Task: estimate the r2SCAN+U result for monoclinic Ca3O20V17 (C2/m, monoclinic).
Answer: density 5.14 g/cm³ and energy above the convex hull of competing phases 40 meV per atom

Task: estimate the DFT-PBEsol result for Bi4Ti3O12 (P-1).
Answer: bulk modulus B 117 GPa

Task: estimate the DFT-r2SCAN result for Sc2GeTe (P4/nmm).
Answer: rigidity modulus 32 GPa and E-modulus 82 GPa

Q: What does r2SCAN+rVV10 give for FeGa2Ge (P42nm)?
A: The heat of formation is 0.0 eV atom⁻¹.

Task: estimate the DFT-r2SCAN result for Sn7Ge9O24 (R3).
Answer: total magnetic moment per atom 0.0 μB/atom

Q: What does HSE06+D3 give for Cd5Zn(SH)S5Cl (Cmc21)?
A: The total magnetic moment per atom is 0.0 μB/atom.

Q: What does DFT-r2SCAN give for monoclinic LaN2O3Sr2V (P21/c, monoclinic)?
A: The cell volume per atom is 15 Å^3/atom.

Q: What does DFT-r2SCAN give for monoclinic Al4O8Pb (C2/m, monoclinic)?
A: The bulk modulus B is 164 GPa.

Task: estimate the DFT-r2SCAN result for monoclinic Cu2Hf3Pt3Sc2Sn5 (C2, monoclinic).
Answer: cell volume per atom 21 Å^3/atom

Q: What does r2SCAN+D4 give for orthorhombic tantalum(IV) selenide (TaSe2) (Ama2, orthorhombic)?
A: The heat of formation is -0.9 eV atom⁻¹.

Q: What does DFT-HSE06 give for cubic BaCdMg3Te5 (P213, cubic)?
A: The calculated band-gap energy is 2.7 eV.

Q: What does DFT-HSE06 give for trigonal Ca7CuO12V4 (P3m1, trigonal)?
A: The total magnetic moment per atom is 0.0 μB/atom.